Simulation summary

crystal, symmetry, system, theory, remark, principal ⁶¹Ni hyperfine value (smallest in size) [MHz], principal ⁶¹Ni hyperfine value (middle in size) [MHz], principal ⁶¹Ni hyperfine value (largest in size) [MHz], core-polarization part of the isotropic ⁶¹Ni hyperfine coupling [MHz]
cubic Y2O3, Ia-3, "Ni on Y's site, charge -2, spin 1/2, on the Y site with 6 O at a mean 2.28 Å, about C1 symmetry, nucleus: Ni with 3 O at 2.01 to 2.06 Å, part of the defect and with the most spin", HSE06, "transition-metal guests' couplings missed their lab check; much of the isotropic part may be the PAW potential's error; the orbital term is left out, and may be large", 51.4, 101, 297, 101